Relaxed structures from a DFT study of an adlayer of CO on Ir(100)

They can include metastable forms and reference structures, such as a clean host or a free molecule. Learned potentials proposed many of the starting structures, and made any amorphous part.

A slab (CIr80O), relaxed in rev-vdW-DF2 with the first 48 atoms held:
82
Lattice="10.9144 0 0 0 10.9144 0 0 0 25" pbc="T T F"
Ir 0 0 6
Ir 2.729 0 6
Ir 5.457 0 6
Ir 8.186 0 6
Ir 0 2.729 6
Ir 2.729 2.729 6
Ir 5.457 2.729 6
Ir 8.186 2.729 6
Ir 0 5.457 6
Ir 2.729 5.457 6
Ir 5.457 5.457 6
Ir 8.186 5.457 6
Ir 0 8.186 6
Ir 2.729 8.186 6
Ir 5.457 8.186 6
Ir 8.186 8.186 6
Ir 1.364 1.364 7.929
Ir 4.093 1.364 7.929
Ir 6.822 1.364 7.929
Ir 9.55 1.364 7.929
Ir 1.364 4.093 7.929
Ir 4.093 4.093 7.929
Ir 6.822 4.093 7.929
Ir 9.55 4.093 7.929
Ir 1.364 6.822 7.929
Ir 4.093 6.822 7.929
Ir 6.822 6.822 7.929
Ir 9.55 6.822 7.929
Ir 1.364 9.55 7.929
Ir 4.093 9.55 7.929
Ir 6.822 9.55 7.929
Ir 9.55 9.55 7.929
Ir 0 0 9.859
Ir 2.729 0 9.859
Ir 5.457 0 9.859
Ir 8.186 0 9.859
Ir 0 2.729 9.859
Ir 2.729 2.729 9.859
Ir 5.457 2.729 9.859
Ir 8.186 2.729 9.859
Ir 0 5.457 9.859
Ir 2.729 5.457 9.859
Ir 5.457 5.457 9.859
Ir 8.186 5.457 9.859
Ir 0 8.186 9.859
Ir 2.729 8.186 9.859
Ir 5.457 8.186 9.859
Ir 8.186 8.186 9.859
Ir 1.363 1.365 11.815
Ir 4.093 1.36 11.817
Ir 6.821 1.36 11.817
Ir 9.551 1.365 11.815
Ir 1.363 4.092 11.815
Ir 4.093 4.098 11.817
Ir 6.821 4.098 11.817
Ir 9.551 4.092 11.815
Ir 1.369 6.822 11.817
Ir 4.097 6.826 11.831
Ir 6.817 6.826 11.831
Ir 9.545 6.822 11.817
Ir 1.369 9.55 11.817
Ir 4.097 9.546 11.831
Ir 6.817 9.546 11.831
Ir 9.545 9.55 11.817
Ir 2.723 0.005 13.639
Ir 5.457 0.024 13.641
Ir 8.191 0.005 13.639
Ir 0 2.729 13.636
Ir 2.73 2.729 13.638
Ir 5.457 2.729 13.634
Ir 8.184 2.729 13.638
Ir 5.457 5.434 13.641
Ir 0 5.459 13.638
Ir 2.723 5.452 13.639
Ir 8.191 5.452 13.639
Ir 0 8.186 13.634
Ir 2.704 8.186 13.641
Ir 8.209 8.186 13.641
Ir 0 10.913 13.638
Ir 5.457 8.186 13.796
C 5.442 8.188 15.657
O 5.433 8.19 16.812

A slab (CIr80O), relaxed in rev-vdW-DF2 with the first 48 atoms held:
82
Lattice="10.9144 0 0 0 10.9144 0 0 0 25" pbc="T T F"
Ir 0 0 6
Ir 2.729 0 6
Ir 5.457 0 6
Ir 8.186 0 6
Ir 0 2.729 6
Ir 2.729 2.729 6
Ir 5.457 2.729 6
Ir 8.186 2.729 6
Ir 0 5.457 6
Ir 2.729 5.457 6
Ir 5.457 5.457 6
Ir 8.186 5.457 6
Ir 0 8.186 6
Ir 2.729 8.186 6
Ir 5.457 8.186 6
Ir 8.186 8.186 6
Ir 1.364 1.364 7.929
Ir 4.093 1.364 7.929
Ir 6.822 1.364 7.929
Ir 9.55 1.364 7.929
Ir 1.364 4.093 7.929
Ir 4.093 4.093 7.929
Ir 6.822 4.093 7.929
Ir 9.55 4.093 7.929
Ir 1.364 6.822 7.929
Ir 4.093 6.822 7.929
Ir 6.822 6.822 7.929
Ir 9.55 6.822 7.929
Ir 1.364 9.55 7.929
Ir 4.093 9.55 7.929
Ir 6.822 9.55 7.929
Ir 9.55 9.55 7.929
Ir 0 0 9.859
Ir 2.729 0 9.859
Ir 5.457 0 9.859
Ir 8.186 0 9.859
Ir 0 2.729 9.859
Ir 2.729 2.729 9.859
Ir 5.457 2.729 9.859
Ir 8.186 2.729 9.859
Ir 0 5.457 9.859
Ir 2.729 5.457 9.859
Ir 5.457 5.457 9.859
Ir 8.186 5.457 9.859
Ir 0 8.186 9.859
Ir 2.729 8.186 9.859
Ir 5.457 8.186 9.859
Ir 8.186 8.186 9.859
Ir 1.363 1.364 11.824
Ir 4.093 1.357 11.82
Ir 6.823 1.364 11.824
Ir 9.55 1.367 11.822
Ir 1.363 4.093 11.824
Ir 4.093 4.1 11.82
Ir 6.823 4.092 11.824
Ir 9.55 4.09 11.822
Ir 1.362 6.82 11.815
Ir 4.093 6.823 11.813
Ir 6.824 6.82 11.815
Ir 9.55 6.821 11.818
Ir 4.093 9.548 11.813
Ir 1.362 9.552 11.815
Ir 6.824 9.552 11.815
Ir 9.55 9.55 11.818
Ir 8.189 2.728 13.647
Ir 10.911 2.728 13.646
Ir -0.001 5.458 13.639
Ir 2.724 5.478 13.639
Ir 5.462 5.478 13.639
Ir 8.187 5.458 13.639
Ir 0.002 8.186 13.637
Ir 2.728 8.185 13.635
Ir 5.458 8.185 13.635
Ir 8.184 8.186 13.637
Ir -0.001 10.913 13.639
Ir 2.724 10.893 13.639
Ir 5.462 10.893 13.639
Ir 8.187 10.913 13.639
Ir 2.74 2.729 13.698
Ir 5.446 2.729 13.698
C 4.093 2.722 15.256
O 4.093 2.716 16.431

A slab (CIr80O), relaxed in rev-vdW-DF2 with the first 48 atoms held:
82
Lattice="10.9144 0 0 0 10.9144 0 0 0 25" pbc="T T F"
Ir 0 0 6
Ir 2.729 0 6
Ir 5.457 0 6
Ir 8.186 0 6
Ir 0 2.729 6
Ir 2.729 2.729 6
Ir 5.457 2.729 6
Ir 8.186 2.729 6
Ir 0 5.457 6
Ir 2.729 5.457 6
Ir 5.457 5.457 6
Ir 8.186 5.457 6
Ir 0 8.186 6
Ir 2.729 8.186 6
Ir 5.457 8.186 6
Ir 8.186 8.186 6
Ir 1.364 1.364 7.929
Ir 4.093 1.364 7.929
Ir 6.822 1.364 7.929
Ir 9.55 1.364 7.929
Ir 1.364 4.093 7.929
Ir 4.093 4.093 7.929
Ir 6.822 4.093 7.929
Ir 9.55 4.093 7.929
Ir 1.364 6.822 7.929
Ir 4.093 6.822 7.929
Ir 6.822 6.822 7.929
Ir 9.55 6.822 7.929
Ir 1.364 9.55 7.929
Ir 4.093 9.55 7.929
Ir 6.822 9.55 7.929
Ir 9.55 9.55 7.929
Ir 0 0 9.859
Ir 2.729 0 9.859
Ir 5.457 0 9.859
Ir 8.186 0 9.859
Ir 0 2.729 9.859
Ir 2.729 2.729 9.859
Ir 5.457 2.729 9.859
Ir 8.186 2.729 9.859
Ir 0 5.457 9.859
Ir 2.729 5.457 9.859
Ir 5.457 5.457 9.859
Ir 8.186 5.457 9.859
Ir 0 8.186 9.859
Ir 2.729 8.186 9.859
Ir 5.457 8.186 9.859
Ir 8.186 8.186 9.859
Ir 1.36 1.36 11.831
Ir 4.088 1.364 11.817
Ir 6.826 1.364 11.817
Ir 9.555 1.36 11.831
Ir 1.364 4.088 11.817
Ir 4.094 4.094 11.815
Ir 6.82 4.094 11.815
Ir 9.55 4.088 11.817
Ir 1.364 6.826 11.817
Ir 4.094 6.82 11.815
Ir 6.82 6.82 11.815
Ir 9.55 6.826 11.817
Ir 1.36 9.554 11.831
Ir 4.088 9.55 11.817
Ir 6.826 9.55 11.817
Ir 9.554 9.554 11.831
Ir 2.752 0 13.641
Ir 5.457 0 13.634
Ir 8.162 0 13.641
Ir 2.734 2.734 13.639
Ir 5.457 2.727 13.638
Ir 8.181 2.734 13.639
Ir 0 2.752 13.641
Ir 0 5.457 13.634
Ir 2.727 5.457 13.638
Ir 5.457 5.457 13.636
Ir 8.187 5.457 13.638
Ir 0 8.161 13.641
Ir 2.734 8.181 13.639
Ir 5.457 8.188 13.638
Ir 8.181 8.181 13.639
Ir 0 0 13.797
C 10.912 10.883 15.657
O 10.91 10.863 16.812

A slab (C4Ir80O4), relaxed in rev-vdW-DF2 with the first 48 atoms held:
88
Lattice="10.9144 0 0 0 10.9144 0 0 0 25" pbc="T T F"
Ir 0 0 6
Ir 2.729 0 6
Ir 5.457 0 6
Ir 8.186 0 6
Ir 0 2.729 6
Ir 2.729 2.729 6
Ir 5.457 2.729 6
Ir 8.186 2.729 6
Ir 0 5.457 6
Ir 2.729 5.457 6
Ir 5.457 5.457 6
Ir 8.186 5.457 6
Ir 0 8.186 6
Ir 2.729 8.186 6
Ir 5.457 8.186 6
Ir 8.186 8.186 6
Ir 1.364 1.364 7.929
Ir 4.093 1.364 7.929
Ir 6.822 1.364 7.929
Ir 9.55 1.364 7.929
Ir 1.364 4.093 7.929
Ir 4.093 4.093 7.929
Ir 6.822 4.093 7.929
Ir 9.55 4.093 7.929
Ir 1.364 6.822 7.929
Ir 4.093 6.822 7.929
Ir 6.822 6.822 7.929
Ir 9.55 6.822 7.929
Ir 1.364 9.55 7.929
Ir 4.093 9.55 7.929
Ir 6.822 9.55 7.929
Ir 9.55 9.55 7.929
Ir 0 0 9.859
Ir 2.729 0 9.859
Ir 5.457 0 9.859
Ir 8.186 0 9.859
Ir 0 2.729 9.859
Ir 2.729 2.729 9.859
Ir 5.457 2.729 9.859
Ir 8.186 2.729 9.859
Ir 0 5.457 9.859
Ir 2.729 5.457 9.859
Ir 5.457 5.457 9.859
Ir 8.186 5.457 9.859
Ir 0 8.186 9.859
Ir 2.729 8.186 9.859
Ir 5.457 8.186 9.859
Ir 8.186 8.186 9.859
Ir 1.352 1.353 11.82
Ir 4.093 1.364 11.81
Ir 6.833 1.376 11.82
Ir 9.55 1.364 11.827
Ir 1.364 4.093 11.81
Ir 4.105 4.105 11.82
Ir 6.822 4.093 11.827
Ir 9.538 4.081 11.82
Ir 1.376 6.833 11.82
Ir 4.093 6.822 11.827
Ir 6.81 6.81 11.82
Ir 9.55 6.822 11.81
Ir 4.081 9.538 11.82
Ir 1.364 9.55 11.827
Ir 6.822 9.55 11.81
Ir 9.562 9.562 11.82
Ir 2.753 0.025 13.635
Ir 5.457 0 13.625
Ir 2.729 2.729 13.625
Ir 5.433 2.704 13.635
Ir 0.024 2.753 13.635
Ir 2.704 5.433 13.635
Ir 0 5.457 13.625
Ir 8.21 5.482 13.634
Ir 5.481 8.21 13.635
Ir 8.186 8.186 13.625
Ir 10.89 8.161 13.635
Ir 8.161 10.89 13.635
Ir 0 0 13.795
Ir 8.186 2.729 13.795
Ir 5.457 5.457 13.795
Ir 2.729 8.186 13.795
C -0.001 0.001 15.654
C 8.185 2.733 15.654
C 5.463 5.454 15.654
C 2.727 8.19 15.654
O -0.001 0.001 16.809
O 8.184 2.735 16.809
O 5.467 5.451 16.809
O 2.726 8.192 16.809

A slab (C4Ir80O4), relaxed in rev-vdW-DF2 with the first 48 atoms held:
88
Lattice="10.9144 0 0 0 10.9144 0 0 0 25" pbc="T T F"
Ir 0 0 6
Ir 2.729 0 6
Ir 5.457 0 6
Ir 8.186 0 6
Ir 0 2.729 6
Ir 2.729 2.729 6
Ir 5.457 2.729 6
Ir 8.186 2.729 6
Ir 0 5.457 6
Ir 2.729 5.457 6
Ir 5.457 5.457 6
Ir 8.186 5.457 6
Ir 0 8.186 6
Ir 2.729 8.186 6
Ir 5.457 8.186 6
Ir 8.186 8.186 6
Ir 1.364 1.364 7.929
Ir 4.093 1.364 7.929
Ir 6.822 1.364 7.929
Ir 9.55 1.364 7.929
Ir 1.364 4.093 7.929
Ir 4.093 4.093 7.929
Ir 6.822 4.093 7.929
Ir 9.55 4.093 7.929
Ir 1.364 6.822 7.929
Ir 4.093 6.822 7.929
Ir 6.822 6.822 7.929
Ir 9.55 6.822 7.929
Ir 1.364 9.55 7.929
Ir 4.093 9.55 7.929
Ir 6.822 9.55 7.929
Ir 9.55 9.55 7.929
Ir 0 0 9.859
Ir 2.729 0 9.859
Ir 5.457 0 9.859
Ir 8.186 0 9.859
Ir 0 2.729 9.859
Ir 2.729 2.729 9.859
Ir 5.457 2.729 9.859
Ir 8.186 2.729 9.859
Ir 0 5.457 9.859
Ir 2.729 5.457 9.859
Ir 5.457 5.457 9.859
Ir 8.186 5.457 9.859
Ir 0 8.186 9.859
Ir 2.729 8.186 9.859
Ir 5.457 8.186 9.859
Ir 8.186 8.186 9.859
Ir 1.362 1.357 11.807
Ir 4.103 1.359 11.823
Ir 6.823 1.37 11.829
Ir 9.54 1.37 11.817
Ir 1.362 4.101 11.807
Ir 4.103 4.098 11.823
Ir 6.823 4.088 11.829
Ir 9.54 4.087 11.817
Ir 1.374 6.827 11.817
Ir 4.092 6.827 11.829
Ir 6.811 6.816 11.823
Ir 9.552 6.814 11.807
Ir 1.374 9.544 11.817
Ir 4.092 9.545 11.829
Ir 6.811 9.556 11.823
Ir 9.552 9.558 11.807
Ir 0 0 13.629
Ir 2.705 0.024 13.635
Ir 0.024 2.729 13.633
Ir 2.72 2.729 13.624
Ir 5.433 2.729 13.635
Ir 2.705 5.433 13.635
Ir 0 5.457 13.629
Ir 8.21 5.481 13.635
Ir 5.481 8.186 13.635
Ir 8.194 8.186 13.624
Ir 10.89 8.186 13.633
Ir 8.21 10.891 13.635
Ir 5.457 0 13.794
Ir 8.194 2.729 13.795
Ir 5.457 5.457 13.794
Ir 2.721 8.186 13.795
C 5.455 0.004 15.653
C 8.126 2.73 15.653
C 5.459 5.461 15.653
C 2.79 8.186 15.653
O 5.453 0.006 16.809
O 8.081 2.731 16.807
O 5.46 5.463 16.809
O 2.835 8.186 16.807

A slab (C4Ir80O4), relaxed in rev-vdW-DF2 with the first 48 atoms held:
88
Lattice="10.9144 0 0 0 10.9144 0 0 0 25" pbc="T T F"
Ir 0 0 6
Ir 2.729 0 6
Ir 5.457 0 6
Ir 8.186 0 6
Ir 0 2.729 6
Ir 2.729 2.729 6
Ir 5.457 2.729 6
Ir 8.186 2.729 6
Ir 0 5.457 6
Ir 2.729 5.457 6
Ir 5.457 5.457 6
Ir 8.186 5.457 6
Ir 0 8.186 6
Ir 2.729 8.186 6
Ir 5.457 8.186 6
Ir 8.186 8.186 6
Ir 1.364 1.364 7.929
Ir 4.093 1.364 7.929
Ir 6.822 1.364 7.929
Ir 9.55 1.364 7.929
Ir 1.364 4.093 7.929
Ir 4.093 4.093 7.929
Ir 6.822 4.093 7.929
Ir 9.55 4.093 7.929
Ir 1.364 6.822 7.929
Ir 4.093 6.822 7.929
Ir 6.822 6.822 7.929
Ir 9.55 6.822 7.929
Ir 1.364 9.55 7.929
Ir 4.093 9.55 7.929
Ir 6.822 9.55 7.929
Ir 9.55 9.55 7.929
Ir 0 0 9.859
Ir 2.729 0 9.859
Ir 5.457 0 9.859
Ir 8.186 0 9.859
Ir 0 2.729 9.859
Ir 2.729 2.729 9.859
Ir 5.457 2.729 9.859
Ir 8.186 2.729 9.859
Ir 0 5.457 9.859
Ir 2.729 5.457 9.859
Ir 5.457 5.457 9.859
Ir 8.186 5.457 9.859
Ir 0 8.186 9.859
Ir 2.729 8.186 9.859
Ir 5.457 8.186 9.859
Ir 8.186 8.186 9.859
Ir 1.368 1.36 11.832
Ir 4.089 1.36 11.832
Ir 6.818 1.36 11.819
Ir 9.553 1.36 11.819
Ir 1.369 4.09 11.819
Ir 4.088 4.09 11.819
Ir 6.816 4.087 11.804
Ir 9.556 4.087 11.803
Ir 1.369 6.825 11.819
Ir 4.088 6.825 11.819
Ir 6.816 6.827 11.803
Ir 9.556 6.827 11.803
Ir 1.368 9.554 11.832
Ir 4.089 9.554 11.832
Ir 6.818 9.555 11.819
Ir 9.553 9.555 11.819
Ir 2.728 0.001 13.636
Ir 8.186 0 13.632
Ir 8.186 2.738 13.627
Ir 5.48 2.752 13.634
Ir 10.891 2.752 13.634
Ir 2.729 5.458 13.632
Ir 5.467 5.457 13.627
Ir 8.186 5.457 13.631
Ir 10.905 5.457 13.627
Ir 5.481 8.162 13.634
Ir 8.186 8.176 13.627
Ir 10.891 8.162 13.633
Ir 5.465 0 13.794
Ir 10.906 0 13.794
Ir 2.728 2.737 13.794
Ir 2.728 8.178 13.794
C 2.724 2.688 15.652
C 2.726 8.233 15.652
C 0.04 10.912 15.652
C 5.414 10.91 15.652
O 2.722 2.654 16.807
O 2.724 8.268 16.807
O 0.074 10.91 16.807
O 5.381 10.907 16.807

A slab (C8Ir80O8), relaxed in rev-vdW-DF2 with the first 48 atoms held:
96
Lattice="10.9144 0 0 0 10.9144 0 0 0 25" pbc="T T F"
Ir 0 0 6
Ir 2.729 0 6
Ir 5.457 0 6
Ir 8.186 0 6
Ir 0 2.729 6
Ir 2.729 2.729 6
Ir 5.457 2.729 6
Ir 8.186 2.729 6
Ir 0 5.457 6
Ir 2.729 5.457 6
Ir 5.457 5.457 6
Ir 8.186 5.457 6
Ir 0 8.186 6
Ir 2.729 8.186 6
Ir 5.457 8.186 6
Ir 8.186 8.186 6
Ir 1.364 1.364 7.929
Ir 4.093 1.364 7.929
Ir 6.822 1.364 7.929
Ir 9.55 1.364 7.929
Ir 1.364 4.093 7.929
Ir 4.093 4.093 7.929
Ir 6.822 4.093 7.929
Ir 9.55 4.093 7.929
Ir 1.364 6.822 7.929
Ir 4.093 6.822 7.929
Ir 6.822 6.822 7.929
Ir 9.55 6.822 7.929
Ir 1.364 9.55 7.929
Ir 4.093 9.55 7.929
Ir 6.822 9.55 7.929
Ir 9.55 9.55 7.929
Ir 0 0 9.859
Ir 2.729 0 9.859
Ir 5.457 0 9.859
Ir 8.186 0 9.859
Ir 0 2.729 9.859
Ir 2.729 2.729 9.859
Ir 5.457 2.729 9.859
Ir 8.186 2.729 9.859
Ir 0 5.457 9.859
Ir 2.729 5.457 9.859
Ir 5.457 5.457 9.859
Ir 8.186 5.457 9.859
Ir 0 8.186 9.859
Ir 2.729 8.186 9.859
Ir 5.457 8.186 9.859
Ir 8.186 8.186 9.859
Ir 1.365 1.364 11.817
Ir 4.093 1.365 11.818
Ir 6.821 1.365 11.818
Ir 9.55 1.364 11.817
Ir 1.364 4.093 11.817
Ir 4.093 4.093 11.818
Ir 6.821 4.093 11.818
Ir 9.55 4.093 11.817
Ir 1.364 6.822 11.818
Ir 4.093 6.822 11.817
Ir 6.822 6.822 11.817
Ir 9.55 6.822 11.818
Ir 1.364 9.55 11.818
Ir 4.093 9.551 11.817
Ir 6.822 9.551 11.817
Ir 9.55 9.55 11.818
Ir 2.729 0 13.622
Ir 8.186 0 13.622
Ir 0 2.729 13.62
Ir 5.457 2.729 13.623
Ir 2.729 5.457 13.622
Ir 8.186 5.458 13.621
Ir 0 8.186 13.622
Ir 5.457 8.186 13.62
Ir 0 0 13.784
Ir 5.457 0 13.784
Ir 2.728 2.729 13.784
Ir 8.186 2.729 13.784
Ir 0 5.457 13.784
Ir 5.457 5.457 13.784
Ir 2.729 8.185 13.784
Ir 8.185 8.185 13.784
C 10.912 0.02 15.641
C 2.71 2.738 15.641
C 8.201 2.739 15.641
C 10.91 5.444 15.641
C 5.461 5.473 15.64
C 2.745 8.178 15.641
C 8.17 8.18 15.641
C 5.458 10.897 15.641
O 10.91 0.034 16.797
O 2.697 2.744 16.797
O 8.212 2.747 16.796
O 10.906 5.434 16.796
O 5.463 5.483 16.796
O 2.757 8.173 16.797
O 8.158 8.176 16.797
O 5.458 10.884 16.797

A slab (C8Ir80O8), relaxed in rev-vdW-DF2 with the first 48 atoms held:
96
Lattice="10.9144 0 0 0 10.9144 0 0 0 25" pbc="T T F"
Ir 0 0 6
Ir 2.729 0 6
Ir 5.457 0 6
Ir 8.186 0 6
Ir 0 2.729 6
Ir 2.729 2.729 6
Ir 5.457 2.729 6
Ir 8.186 2.729 6
Ir 0 5.457 6
Ir 2.729 5.457 6
Ir 5.457 5.457 6
Ir 8.186 5.457 6
Ir 0 8.186 6
Ir 2.729 8.186 6
Ir 5.457 8.186 6
Ir 8.186 8.186 6
Ir 1.364 1.364 7.929
Ir 4.093 1.364 7.929
Ir 6.822 1.364 7.929
Ir 9.55 1.364 7.929
Ir 1.364 4.093 7.929
Ir 4.093 4.093 7.929
Ir 6.822 4.093 7.929
Ir 9.55 4.093 7.929
Ir 1.364 6.822 7.929
Ir 4.093 6.822 7.929
Ir 6.822 6.822 7.929
Ir 9.55 6.822 7.929
Ir 1.364 9.55 7.929
Ir 4.093 9.55 7.929
Ir 6.822 9.55 7.929
Ir 9.55 9.55 7.929
Ir 0 0 9.859
Ir 2.729 0 9.859
Ir 5.457 0 9.859
Ir 8.186 0 9.859
Ir 0 2.729 9.859
Ir 2.729 2.729 9.859
Ir 5.457 2.729 9.859
Ir 8.186 2.729 9.859
Ir 0 5.457 9.859
Ir 2.729 5.457 9.859
Ir 5.457 5.457 9.859
Ir 8.186 5.457 9.859
Ir 0 8.186 9.859
Ir 2.729 8.186 9.859
Ir 5.457 8.186 9.859
Ir 8.186 8.186 9.859
Ir 1.364 1.364 11.819
Ir 4.093 1.364 11.819
Ir 6.822 1.364 11.819
Ir 9.55 1.364 11.819
Ir 1.365 4.092 11.819
Ir 4.093 4.092 11.819
Ir 6.821 4.093 11.819
Ir 9.55 4.093 11.819
Ir 1.365 6.821 11.819
Ir 4.093 6.821 11.819
Ir 6.821 6.821 11.818
Ir 9.55 6.821 11.818
Ir 6.822 9.549 11.819
Ir 9.55 9.549 11.819
Ir 1.364 9.55 11.819
Ir 4.093 9.55 11.819
Ir 2.729 0 13.623
Ir 8.186 -0.001 13.623
Ir 0 2.728 13.623
Ir 5.457 2.728 13.623
Ir 2.729 5.457 13.623
Ir 8.186 5.456 13.623
Ir 0 8.185 13.623
Ir 5.457 8.185 13.623
Ir 0 0 13.786
Ir 5.457 0 13.786
Ir 2.729 2.728 13.786
Ir 8.186 2.728 13.786
Ir 0 5.457 13.786
Ir 5.457 5.457 13.786
Ir 2.729 8.185 13.786
Ir 8.186 8.185 13.786
C 2.73 2.724 15.643
C 8.185 2.734 15.643
C 0.005 5.455 15.643
C 5.454 5.456 15.643
C 2.73 8.184 15.643
C 8.185 8.16 15.643
C 5.47 10.905 15.643
C 10.9 10.904 15.643
O 2.731 2.721 16.799
O 8.184 2.738 16.799
O 0.008 5.453 16.799
O 5.452 5.455 16.799
O 8.185 8.143 16.798
O 2.732 8.182 16.799
O 5.479 10.9 16.799
O 10.891 10.897 16.799

A slab (C8Ir80O8), relaxed in rev-vdW-DF2 with the first 48 atoms held:
96
Lattice="10.9144 0 0 0 10.9144 0 0 0 25" pbc="T T F"
Ir 0 0 6
Ir 2.729 0 6
Ir 5.457 0 6
Ir 8.186 0 6
Ir 0 2.729 6
Ir 2.729 2.729 6
Ir 5.457 2.729 6
Ir 8.186 2.729 6
Ir 0 5.457 6
Ir 2.729 5.457 6
Ir 5.457 5.457 6
Ir 8.186 5.457 6
Ir 0 8.186 6
Ir 2.729 8.186 6
Ir 5.457 8.186 6
Ir 8.186 8.186 6
Ir 1.364 1.364 7.929
Ir 4.093 1.364 7.929
Ir 6.822 1.364 7.929
Ir 9.55 1.364 7.929
Ir 1.364 4.093 7.929
Ir 4.093 4.093 7.929
Ir 6.822 4.093 7.929
Ir 9.55 4.093 7.929
Ir 1.364 6.822 7.929
Ir 4.093 6.822 7.929
Ir 6.822 6.822 7.929
Ir 9.55 6.822 7.929
Ir 1.364 9.55 7.929
Ir 4.093 9.55 7.929
Ir 6.822 9.55 7.929
Ir 9.55 9.55 7.929
Ir 0 0 9.859
Ir 2.729 0 9.859
Ir 5.457 0 9.859
Ir 8.186 0 9.859
Ir 0 2.729 9.859
Ir 2.729 2.729 9.859
Ir 5.457 2.729 9.859
Ir 8.186 2.729 9.859
Ir 0 5.457 9.859
Ir 2.729 5.457 9.859
Ir 5.457 5.457 9.859
Ir 8.186 5.457 9.859
Ir 0 8.186 9.859
Ir 2.729 8.186 9.859
Ir 5.457 8.186 9.859
Ir 8.186 8.186 9.859
Ir 1.355 1.369 11.813
Ir 4.095 1.362 11.807
Ir 6.83 1.372 11.822
Ir 9.551 1.365 11.83
Ir 1.364 4.093 11.822
Ir 4.089 4.102 11.814
Ir 6.822 4.093 11.812
Ir 9.554 4.084 11.814
Ir 1.373 6.817 11.813
Ir 4.092 6.82 11.83
Ir 6.813 6.813 11.822
Ir 9.548 6.823 11.807
Ir 4.085 9.541 11.822
Ir 1.364 9.55 11.812
Ir 6.822 9.55 11.807
Ir 9.558 9.559 11.822
Ir 2.752 0.003 13.619
Ir 5.437 0.021 13.617
Ir 0.003 2.731 13.625
Ir 5.454 2.705 13.619
Ir 2.726 5.455 13.625
Ir 8.189 5.481 13.619
Ir 8.206 8.165 13.617
Ir 10.891 8.183 13.619
Ir 2.733 2.724 13.781
Ir 8.184 2.751 13.78
Ir 5.459 5.435 13.78
Ir 10.91 5.462 13.781
Ir 2.706 8.187 13.78
Ir 5.474 8.203 13.769
Ir 0.023 10.913 13.78
Ir 8.169 10.897 13.769
C 0.318 0.073 15.615
C 2.684 2.775 15.638
C 8.256 3.041 15.616
C 5.386 5.145 15.616
C 0.044 5.41 15.638
C 2.411 8.112 15.615
C 5.644 8.38 15.615
C 7.999 10.72 15.615
O 0.468 0.114 16.761
O 2.656 2.805 16.793
O 8.296 3.188 16.762
O 5.345 4.997 16.762
O 0.071 5.38 16.793
O 2.26 8.07 16.76
O 5.712 8.453 16.766
O 7.932 10.647 16.766

A slab (C8Ir80O8), relaxed in rev-vdW-DF2 with the first 48 atoms held:
96
Lattice="10.9144 0 0 0 10.9144 0 0 0 25" pbc="T T F"
Ir 0 0 6
Ir 2.729 0 6
Ir 5.457 0 6
Ir 8.186 0 6
Ir 0 2.729 6
Ir 2.729 2.729 6
Ir 5.457 2.729 6
Ir 8.186 2.729 6
Ir 0 5.457 6
Ir 2.729 5.457 6
Ir 5.457 5.457 6
Ir 8.186 5.457 6
Ir 0 8.186 6
Ir 2.729 8.186 6
Ir 5.457 8.186 6
Ir 8.186 8.186 6
Ir 1.364 1.364 7.929
Ir 4.093 1.364 7.929
Ir 6.822 1.364 7.929
Ir 9.55 1.364 7.929
Ir 1.364 4.093 7.929
Ir 4.093 4.093 7.929
Ir 6.822 4.093 7.929
Ir 9.55 4.093 7.929
Ir 1.364 6.822 7.929
Ir 4.093 6.822 7.929
Ir 6.822 6.822 7.929
Ir 9.55 6.822 7.929
Ir 1.364 9.55 7.929
Ir 4.093 9.55 7.929
Ir 6.822 9.55 7.929
Ir 9.55 9.55 7.929
Ir 0 0 9.859
Ir 2.729 0 9.859
Ir 5.457 0 9.859
Ir 8.186 0 9.859
Ir 0 2.729 9.859
Ir 2.729 2.729 9.859
Ir 5.457 2.729 9.859
Ir 8.186 2.729 9.859
Ir 0 5.457 9.859
Ir 2.729 5.457 9.859
Ir 5.457 5.457 9.859
Ir 8.186 5.457 9.859
Ir 0 8.186 9.859
Ir 2.729 8.186 9.859
Ir 5.457 8.186 9.859
Ir 8.186 8.186 9.859
Ir 1.37 1.365 11.818
Ir 4.087 1.357 11.814
Ir 6.816 1.356 11.815
Ir 9.556 1.365 11.813
Ir 1.357 4.093 11.816
Ir 4.089 4.088 11.808
Ir 6.825 4.079 11.822
Ir 9.548 4.095 11.834
Ir 1.357 6.821 11.816
Ir 4.089 6.826 11.808
Ir 6.825 6.835 11.822
Ir 9.548 6.819 11.834
Ir 1.37 9.549 11.818
Ir 9.556 9.549 11.813
Ir 4.087 9.557 11.814
Ir 6.816 9.558 11.815
Ir 2.729 0 13.622
Ir 8.188 0 13.612
Ir 0.005 2.726 13.625
Ir 5.451 2.745 13.623
Ir 2.751 5.457 13.62
Ir 5.424 5.457 13.623
Ir 0.005 8.188 13.625
Ir 5.452 8.169 13.623
Ir 8.169 5.457 13.747
Ir 0.002 0 13.784
Ir 5.456 0 13.786
Ir 2.731 2.731 13.784
Ir 8.186 2.702 13.78
Ir 0.015 5.457 13.784
Ir 2.731 8.183 13.784
Ir 8.187 8.213 13.78
C 7.619 5.456 15.537
C 0.088 -0.001 15.639
C 5.387 -0.001 15.642
C 8.222 2.324 15.602
C 2.713 2.697 15.641
C 0.166 5.458 15.636
C 2.713 8.217 15.641
C 8.222 8.589 15.602
O 8.243 2.126 16.741
O 7.377 5.456 16.667
O 8.244 8.786 16.741
O 0.139 -0.001 16.794
O 5.349 -0.001 16.797
O 2.699 2.675 16.796
O 0.237 5.458 16.79
O 2.7 8.238 16.797
